At the r2SCAN meta-GGA level, the point defect N_i in gallium arsenide (minimum-energy configuration at every charge state) (remark: the spin is unsure) shows a relaxation volume (charge +1, Fermi level at the valence band top) of 12.7 Å³, a relaxation volume (charge +1, Fermi level at the conduction band bottom) of 30.4 Å³, a slope of the formation energy with tensile biaxial strain in the (001) plane (charge +1, Fermi level at the valence band top, minimum over orientations) of -139 meV/%, a slope of the formation energy with tensile biaxial strain in the (001) plane (charge +1, Fermi level at the valence band top, maximum over orientations) of 81 meV/%, a slope of the formation energy with tensile strain under uniaxial stress along [110] (charge +1, Fermi level at the valence band top, minimum over orientations) of -68 meV/% and a slope of the formation energy with tensile strain under uniaxial stress along [110] (charge +1, Fermi level at the valence band top, maximum over orientations) of 100 meV/%.
According to r2SCAN meta-GGA, an As dangling bond (backed by one As, one Ga and one In) near the interface of Al2O3 on As-terminated In0.5Ga0.5As(001) (1.4 Å into the In0.5Ga0.5As from interface 2, the lower As-terminated (001) face of In0.5Ga0.5As against Al2O3, total charge 0, reaction: As-H + HF → As-F + H2) (remark: one path at one site in one model; not checked against measurements) has a reaction energy from separated reactants to separated products of 0.21 eV.